First-principles data

compound & symmetry & system & functional & result & experiment \\
\hline
MnPtRhZn & F-43m & - & rSCAN & DOS near E_F (about ±0.2 eV) 0.357 states/eV per atom; average band velocity magnitude at E_F 5.451 10⁵ m/s; spin polarization P close to the Fermi level 12.69 %; maximum local spin moment 3.915 Bohr magnetons & - \\
AgGaO2 & I-42d & under uniaxial strain of -1.2% in the [110] direction & SevenNet-0 (machine-learned potential) & energy difference ΔE with respect to the unstrained lattice 0.450 meV per atom; uniaxial tensile stress (negative in compression) -0.853 GPa & - \\
Ca2PdRh3 & R-3m & - & hybrid DFT (HSE06) & volume 17.8 A^3/atom & - \\
LiScTe2 & P-3m1 & - & r2SCAN+D3(BJ)-ATM & frequency of the highest optical mode at Γ in the computed cell 316.8 1/cm & - \\
Ge4Ni2VZr & P4mm & - & DFT-PBEsol & calculated band gap 0.00 eV & - \\
AlRh2Si2 & P-3m1 & - & optB86b-vdW & formation enthalpy -0.66 eV atom⁻¹ & - \\
3R graphite (C) & - & biaxially strained by -2.4% in the (0001) plane & r2SCAN+rVV10 & energy difference ΔE with respect to the unstrained lattice 43.45 meV per atom; avg. in-plane stress (+ = tension) -35.01 GPa & - \\
Al3As2InPSb & Pm & - & DFT (r2SCAN) & lowest optical-branch frequency at the BZ center (negative for an imaginary mode) 49.20 1/cm & - \\
wurtzite AlN & P63mc & - & DFT (r2SCAN) & stiffness matrix element C33 387.4 GPa; stiffness matrix element C44 124.0 GPa; Poisson's ratio (Voigt–Reuss–Hill average) 0.239; Vickers hardness H_V from an empirical formula 20.21 GPa; longitudinal sound velocity v_l (polycrystalline) 10.92 km/s; polycrystalline transverse sound velocity 6.390 km/s & C33 = 390 GPa (wurtzite, 300 K), C44 = 120 GPa (wurtzite, 300 K), Poisson's ratio = 0.25 (ceramic, hot-pressed), Knoop hardness = 1200 kgf/mm², or 11.77 GPa (wurtzite, 300 K), longitudinal speed of sound = 11.27 km/s, transverse speed of sound = 6280 m/s (ceramic) \\
GaKTe2 & I4/mcm & - & DFT-PBEsol & hole effective mass (harmonic mean over directions) 0.555 m_0; G_Hill 12.74 GPa; Young's modulus (Voigt–Reuss–Hill average) 31.75 GPa; stiffness matrix element C11 34.52 GPa; stiffness matrix element C12 13.79 GPa & - \\
Ca2N2RhRu & Pmmm & - & hybrid DFT (HSE06) & DOS near E_F (about ±0.4 eV) 0.374 states/eV per atom & - \\
stannite Cu2ZnGeS4 & I-42m & - & hybrid DFT (HSE06) & calculated band gap 1.70 eV & band gap = 2.25 eV (stannite, 300 K, direct) \\
YLuF2Cl4 & C2 & - & PET-MAD-S 1.6 (machine-learned potential) & bulk elastic modulus 68 GPa & - \\
CuFeNi3Pt & P4mm & - & MACE-MPA-0 (machine-learned potential) & volume 12.2 A^3/atom & - \\
Co2Fe3Ni & Cmmm & - & DFT-PBEsol & ρ 8.681 g/cm^3; mean NN distance 2.421 Å; a 3.812 Å; length of lattice vector b 11.44 Å; unit-cell parameter c 3.018 Å; average distance from the Ni site to its 12 nearest neighbors 2.516 Å & - \\
Hf2ReS3Te3 & P3m1 & - & rVV10 & stiffness matrix element C33 42.82 GPa; stiffness matrix element C44 9.52 GPa; Poisson's ratio (Voigt–Reuss–Hill average) 0.271 & - \\
Ge2IrLaMg & I-4m2 & - & DFT-PBEsol & electron-phonon resistivity at 300 K 32.2 micro-ohm cm & - \\
AlGa2Zr & P4/mmm & - & DFT-PBEsol & lowest optical-branch frequency at the BZ center (negative for an imaginary mode) 120.0 1/cm & - \\
BiF6RbZn & P312 & - & r2SCAN0 & calculated min. direct gap 7.151 eV & - \\
HfMoRhZr & P4mm & - & hybrid DFT (HSE06) & Debye temperature from elastic constants 275.3 K & - \\
Mo3S5Te & P3m1 & - & r2SCAN+rVV10 & volume 19.0 A^3/atom & - \\
PbSnSe2 & P4/mmm & +1.6% biaxial strain in the (001) plane & DFT (LDA) & energy difference ΔE with respect to the unstrained lattice 6.210 meV per atom; avg. in-plane stress (+ = tension) 2.361 GPa & - \\
SnVZr & P4/nmm & - & hybrid DFT (HSE06) & DOS near E_F (about ±0.4 eV) 0.409 states/eV per atom & - \\
C4MoV3 & Pmm2 & - & DFT (r2SCAN) & volume 11.7 A^3/atom & - \\